Calculated properties

* clean (110) surface of molybdenum, Zn atom (in CH3Zn; bonded to C, and to 3 Mo of the surface) of reacted ZnMe2 (split into CH3Zn (on Mo) and CH3 (on Mo)), adsorbed at a surface density of 0.89 × 10¹⁴ per cm²: r2SCAN ΔSCF on r2SCAN+rVV10 geometries (remark: not checked against measurements; other products may be lower) core-level Zn 2p3/2 binding-energy shift (relative to Zn bonded to 2 C in gaseous ZnMe2, after adding the adsorbate-free surface's work function) -3.15 eV, initial-state part of the Zn 2p3/2 shift (relative to Zn bonded to 2 C in gaseous ZnMe2, after adding the adsorbate-free surface's work function) 0.43 eV, final-state (screening) part of the Zn 2p3/2 shift (relative to Zn bonded to 2 C in gaseous ZnMe2, after adding the adsorbate-free surface's work function) -3.58 eV
* Ta2AlC in P6_3/mmc, No. 194, Ti diffusion via vacancies, starting from Ti_Al + V_Al, lowest-energy pair with Ti moved to the Ta site: optB86b-vdW on r2SCAN geometries (remark: not checked against measurements; activation energies built on it missed their lab check) barrier to migration parallel to the (001) plane 1.33 eV, highest transition-state energy among the impurity hops, referenced to the ground-state impurity–vacancy complex 1.33 eV
* titanium mononitride (TiN) in Fm-3m, No. 225, open step (edge ∥ [11-2]) on the (111) surface (Ti termination), (243) vicinal, unreconstructed one-layer step, 8.9 Å wide terraces, PBEsol lowest-energy edge termination at midpoint chemical potentials, least-coordinated Ti having 3 neighbours, Δn(N) = +1 per period vs. bulk and terraces: LDA on rescaled PBEsol geometries (remark: such dipoles came out smaller than the few measured ones) step dipole moment per repeat unit (positive when it reduces the work function) 0.817 D
* GaAs(100)-(2×2), ending in As dimers with one H each, etch step *Ga + *AsH + HF(g) + NH3(g) → *Ga-F + *AsH-H + NH3(g) (HF splitting its H-F bond over Ga and AsH, with NH3 as the proton's relay), 1.28 nm² cell: r2SCAN+rVV10 (remark: the saddle covers only a later part of the step) zero-point energy correction to the activation barrier, relative to the adsorbed state -0.10 eV, change in zero-point energy from the separated reactants to the transition state 0.05 eV